{"compound": "non-crystalline In-Zn oxide of metal composition In:Zn = 2:1", "system": "In atom (bonded to 5 O; 2.74 Å from the defect) at interstitial H (charge -1; as a hydroxyl; nearest metals Zn at 2.3 Å, In at 2.5 Å, In at 2.7 Å, In at 2.8 Å and In at 2.9 Å)", "method": "LAK on r2SCAN geometries", "remark": "such values missed their lab check, which had only other elements; a learned potential made the glass; it may ionize in a larger cell; metals trap two of the electrons, and in HSE06 such forms are almost never as stable as charge +1", "quadrupole coupling C_Q of ¹¹⁵In [MHz]": -199}
{"compound": "a-InGaZnO (In:Ga:Zn = 3:2:1)", "system": "In atom (bonded to 6 O; 2.89 Å from the defect) at interstitial H (charge +1; as a hydroxyl; nearest metals Ga at 2.4 Å, Zn at 2.4 Å, Zn at 2.6 Å, In at 2.6 Å and In at 2.7 Å)", "method": "LAK on r2SCAN geometries", "remark": "such values missed their lab check, which had only other elements; a learned potential made the glass", "quadrupole coupling C_Q of ¹¹⁵In [MHz]": 149}
{"compound": "a-InGaZnO (In:Ga:Zn = 3:1:1)", "system": "In atom (bonded to 6 O at 2.07 to 2.34 Å), sample 6, generated by quenching, no defect introduced", "method": "r2SCAN", "remark": "such values missed their lab check, which had only other elements; a learned potential made the glass", "quadrupole coupling C_Q of ¹¹⁵In [MHz]": -233, "field-gradient asymmetry η": 0.39}
{"compound": "non-crystalline In-Zn oxide of metal composition In:Zn = 5:1", "system": "In atom (bonded to 5 O; 3.08 Å from the defect) at interstitial H (charge +1; as a hydroxyl; nearest metals In at 2.6 Å, In at 2.8 Å, In at 2.9 Å, In at 2.9 Å and In at 3.1 Å)", "method": "LAK on r2SCAN geometries", "remark": "such values missed their lab check, which had only other elements; a learned potential made the glass", "quadrupole coupling C_Q of ¹¹⁵In [MHz]": -159}
{"compound": "amorphous In-Ga oxide (In:Ga = 2:1)", "system": "In atom (bonded to 6 O; 3.78 Å from the defect) at an O vacancy holding one H (charge -1; as H on metal; the missing O was bonded to 1 In and 2 Ga; nearest metals Ga at 1.7 Å, Ga at 1.9 Å, In at 1.9 Å, In at 3.2 Å and In at 3.3 Å)", "method": "HSE06 on r2SCAN geometries", "remark": "such values missed their lab check, which had only other elements; a learned potential made the glass; it may ionize in a larger cell; metals trap two of the electrons, and in HSE06 such forms are almost never as stable as charge +1", "quadrupole coupling C_Q of ¹¹⁵In [MHz]": -232}